First-principles data

[rev-vdW-DF2] Al(CH3)3 on Cl-precovered Mo(110) (5.3 Cl/nm²), surface cell area 1.12 nm² (remark: an adsorbed state may be short-lived): shortest bond from adsorbate Al to surface Mo = 2.69 Å, shortest bond from adsorbate C to surface Mo = 2.58 Å, longest Al-C bond length within the adsorbate = 2.02 Å